Simulation summary

Crystal & Space group & Method & Shear modulus [GPa] & Young's modulus [GPa] & Poisson ratio & Density [g/cm³] & Hydrostatic bulk modulus [GPa] & Universal anisotropy index \\
\hline
Ba2IrGe2 & C2/m & DFT (r2SCAN) & 19.6 & 50.1 & 0.28 & 7.04 & 35.5 & 1.3 \\
CaLaPtAu & Amm2 & DFT (r2SCAN) & 24.7 & 66.4 & 0.34 & 9.39 & 70.2 & 0.25 \\